First-principles data

With r²SCAN, we obtain for YWN₃ (space group Ama2) an electron DOS mass mde of 1.6 m0, an effective density of states in the conduction band at 300 K of 5e+19 cm⁻³, a splitting between the lowest and second-lowest conduction bands of 1.16 eV, an effective mass (holes) of 1.1 m0, a valence-band density-of-states effective mass of 3.6 m0 and an effective density of states at the valence band edge at 300 K of 1.7e+20 cm⁻³. Calculations on Pd5Pt2Au5 (space group C2/m) with r²SCAN yield a total DOS at the Fermi energy calculated with SOC of 0.71 per eV per atom. Calculations on Sr₆Ag₅Zn (space group Cmmm) with r²SCAN yield an elastic constant C44 of 15.5 GPa, an elastic constant C55 of 15.7 GPa and an elastic constant C66 of 13.4 GPa. With GW (G₀W₀@r2SCAN), we obtain for ordered AgAlTe₀.₅Se₁.₅ (space group C2) a calculated smallest direct band-gap energy Eg,dir of 2.49 eV, a Z(VBM) of 0.77, a quasiparticle weight at the conduction band minimum of 0.80, a calculated energy gap including spin-orbit interaction of 2.42 eV and a calculated direct band gap with SOC of 2.42 eV. Calculations on RbV(SO₄)₂ (space group P-3) with r2SCAN+U yield a mean Bader charge on rubidium atoms of 0.92 e, a mean Bader charge on vanadium atoms of 2.08 e, a mean Bader charge on sulfur atoms of 4.10 e and a mean Bader charge on oxygen atoms of -1.40 e. With r2SCAN shifted to the HSE06 gap, we obtain for Y(CO₃)F (space group P-62m) an index of refraction at 589 nm for light polarized perpendicular to the c-axis of 1.71 and a refractive index at 589 nm for light polarized along c of 1.80. Calculations on Sc₂IrAl₃ (space group P6₃/mmc) with r²SCAN yield an unscreened plasma frequency of 2.16 eV, an rms band velocity at the Fermi level of 3.62 ×10⁵ m/s, a ρλ of 40.7 ×10⁻¹⁶ Ω m², a lowest Drude plasma frequency of 1.69 eV, an ωp,max of 2.87 eV and a ρ0λ along the best axis of 24.5 ×10⁻¹⁶ Ω m². Calculations on Y₃Pt₅Si (space group Imma) with r²SCAN yield an unscreened Drude ħω_p of 3.23 eV, a smallest principal Drude plasma energy ħω_p of 2.61 eV, a lowest volume plasmon energy Ep of 13.72 eV, a quasi-static Q_LSPR (−ε1/ε2) at 633 nm of 0.09, an opaque-surface solar absorptance α_sol of 43 % and a daylight transmittance of a 10 nm film of 30 %. Calculations on MnSiO₃ (space group C2/c) with r2SCAN+U shifted to the HSE06 gap yield a principal refractive index at 589 nm (19° from a) of 1.72, a b-axis refractive index at 589 nm of 1.73 and an index of refraction at 589 nm for light polarized 38° from the c-axis of 1.75. When MnSiO3 (rhodonite, P-1) is measured, the refractive index is 1.733 (at 589 nm). Calculations on Cu₂MgSnTe₄ (space group Pmn2₁) with r2SCAN+rVV10 yield a barycentre of the filled part of the Te 5s band referenced to the valence band edge Ev of -11.68 eV, a n(Te 5p) per atom summed over filled states of 4.7 and a barycentre of the filled part of the Te 5p band referenced to the valence band edge Ev of -3.14 eV. With r2SCAN shifted to the HSE06 gap, we obtain for ilmenite-type CuVO3 (space group R-3) a calculated absorption edge offset above Eg of 0.03 eV, an energy at which direct absorption first reaches 10 per micrometre of 1.62 eV, an α at 589 nm (direct transitions only) of 72 per μm and an ideal solar cell efficiency for a 0.5 μm thick absorber with direct absorption only of 31.1 %. With r²SCAN, we obtain for Sr₂Pd₃Ga₄Ge (space group P-4m2) a cell volume per atom of 20.1 Å³ per atom. With r²SCAN, we obtain for Ba2PtZn7 (space group P-4m2) a ratio of absorption cross-section to particle volume for a small sphere suspended in water at wavelengths of 400 to 700 nm of 23 μm²/μm³ and a ratio of absorption cross-section to particle volume for a small sphere suspended in water at wavelengths of 700 to 1350 nm of 4.4 μm²/μm³. With r²SCAN, we obtain for Ru₅Al₄Sn (space group P4/mmm) an unscreened Drude ħω_p of 6.81 eV, a smallest principal Drude plasma energy ħω_p of 6.29 eV, a lowest volume plasmon energy Ep of 22.39 eV, an opaque-surface solar absorptance α_sol of 38 %, a daylight transmittance of a 10 nm film of 45 % and a hyperbolic bandwidth of 0.00 eV. Calculations on C₁₂H₂₄INaO₆ (space group R-3) with r2SCAN+rVV10 yield a ΔE_hull of 199 meV per atom, a cohesive energy Ec of 4.22 eV atom⁻¹, a mass density of 1.72 g cm⁻³ and a spin-orbit-corrected formation energy per atom of -0.393 eV atom⁻¹. Calculations on KRhGeO₄ (space group Imma) with HSE06 yield a calculated smallest direct band-gap energy Eg,dir of 3.23 eV and a calculated energy gap including spin-orbit interaction of 3.15 eV. With r2SCAN shifted to the HSE06 gap, we obtain for Sr₂AlTiS₅ (space group Cmc2₁) a refractive index n (λ → ∞) of 2.21, an optical permittivity ε_opt of 4.89, a 589 nm refractive index of 2.31, a double refraction at long wavelengths of 0.100, a Δn at 589 nm of 0.170 and an energy at which direct absorption first reaches 1 per micrometre of 2.47 eV. With r2SCAN+rVV10, we obtain for C₁₃H₈Cl₂N₆O₂ (space group P-1) a n(C 2p) per atom summed over filled states of 2.6, a barycentre of the filled part of the C 2p band referenced to the valence band edge Ev of -5.21 eV, a n(H 1s) per atom summed over filled states of 0.6, a barycentre of the filled part of the H 1s band referenced to the valence band edge Ev of -6.31 eV, a n(O 2p) per atom summed over filled states of 4.4 and a barycentre of the filled part of the O 2p band referenced to the valence band edge Ev of -3.93 eV. With r²SCAN, we obtain for Dy2Zn(SO4)2(TeO3)2 (space group P-1) an elastic constant C44 of 40.1 GPa, an elastic constant C55 of 41.1 GPa, an elastic constant C66 of 26.7 GPa, an elastic constant C14 of 7.6 GPa, an elastic constant C15 of -9.5 GPa and an elastic constant C16 of 17.1 GPa. With r²SCAN, we obtain for Gd (space group Fm-3m) a Gd 5d partial density of states at the Fermi level per eV per Gd atom of 0.81 and a Gd 4f partial density of states at the Fermi level per eV per Gd atom of 0.027. With r2SCAN+U, we obtain for Cu2V3(P5TeO20)(PO4) (space group P1) a bulk/shear modulus ratio of 1.82, a longitudinal sound velocity of 6.62 km s⁻¹, a speed of sound (transverse waves) of 3.73 km s⁻¹, a mean sound velocity vm of 4.14 km s⁻¹, a ΘD of 538 K and a minimum phonon thermal conductivity of 1.5 W/(m K). Calculations on Ti₁₁Co₄In₉ (space group Cmmm) with r²SCAN yield a principal EFG component Vzz at the Co site of 2.83 ×10²¹ V/m², a Co quadrupolar asymmetry parameter ηQ of 0.39, a Co quadrupolar coupling constant CQ (absolute value) of 28.8 MHz and a frequency of the uppermost Co NQR line of 6.07 MHz. With r²SCAN, we obtain for SrCa2SnH2 (space group Cmcm) an electron DOS mass mde of 0.39 m0, an effective density of states in the conduction band at 300 K of 6.2e+18 cm⁻³, a splitting between the lowest and second-lowest conduction bands of 0.66 eV, an effective mass (holes) of 0.46 m0, a valence-band density-of-states effective mass of 0.72 m0 and an effective density of states at the valence band edge at 300 K of 1.5e+19 cm⁻³. Calculations on ZnIn₂ (space group Fm-3m) with r²SCAN yield a closest Zn–In contact distance of 2.83 Å.